At the LDA+U level, Ti2TaVO8 (P1) shows a magnetic moment of 0.17 μ_B/atom. According to DFT (PBEsol), N-site O (next to 3 Ge) in ordered Ge1.5Si1.5N4 (P-6) (1 out of 16) (remark: doubtful) has a substitution energy of -0.23 eV. According to RPBE, the (10-10) surface of CoCuSn2 (P-3m1) (10.3 Å film) (remark: doubtful: it includes the strain energy of another functional's geometry) has a specific surface energy of 1.04 J/m^2. At the DFT-LDA level, a sheet of WMo2Te6 shows a formation energy of -0.17 eV/atom.